Crystal & Space group & Case & Theory & Remark & Tensile stress (true) at 1% extension [GPa] & Tensile stress (true) at 2.5% extension [GPa] & Tensile stress (true) at 5% extension [GPa] & Tensile stress (true) at 7.5% extension [GPa] & Tensile stress (true) at 10% extension [GPa] & Tensile stress (true) at 12.5% extension [GPa] \\
\hline
NbN & Fm-3m & in tension along [211], other stresses relaxed & DFT-r2SCAN & in r2SCAN the structure is unstable, or nearly so, even before it's strained & 2.20 & 5.72 & 11.5 & 16.0 & 18.0 & 20.8 \\